compound & space group & system & functional & remark & result \\
\hline
Ag3AsS4 & I-42m & (100) surface, 11.3 Å film & HSE06 & - & calculated bandgap energy 2.1 eV \\
orthorhombic Co$_3$Ni & Pmmn & - & optB88-vdW & doubtful: it includes the strain energy of another functional's geometry & enthalpy of formation 0.0 eV/atom \\
triclinic Hg$_2$Zn$_4$STe$_5$ & P1 & substitutional Al on the Zn site (Al$_{Zn}$) (site 4 of 4), 1 in every 12 substituted & r²SCAN & - & unit cell dimension a 4.378 Å; lattice parameter b 8.698 Å; lattice parameter c 9.801 Å; avg. dopant–NN distance 2.259 Å; per-atom volume change ΔV/V$_0$ 1.214 % \\
Tl₂HgSnTe₄(100) surface & I4̄2m, No. 121 & slab thickness = 12.6 Å & HISS+SOC & - & calculated bandgap energy 1.1 eV \\